Calculated properties

perovskite KTaO3 with 6 Na for K in 8 formula units, one quasi-random cell, stress-free, space group P42mc, pseudocubic axes a ≤ b ≤ c
functional: PBEsol on r2SCAN+rVV10 geometries
remark: not checked against measurements
mean Born effective charge of Ta along a: 8.41 e
mean Born effective charge of Ta along b: 8.49 e
mean Born effective charge of Ta along c: 8.49 e
mean Born effective charge of O along a: -3.17 e
mean Born effective charge of O along b: -3.20 e
mean Born effective charge of O along c: -3.20 e